First-principles data

HISS + transition-state theory with r²SCAN prefactors predicts that hydrogen interstitial in a-InGaZnO4 (per-site values, averaged) (remark: a learned potential made the glass; not checked against measurements) has a log10 of the proton hop rate (s⁻¹) to another O, lowest-barrier hop, charge state +1, 100 °C of 4.0, a log10 of the proton hop rate (s⁻¹) to another O, lowest-barrier hop, charge state +1, 250 °C of 6.6 and a log10 of the proton hop rate (s⁻¹) to another O, lowest-barrier hop, charge state +1, 400 °C of 8.0.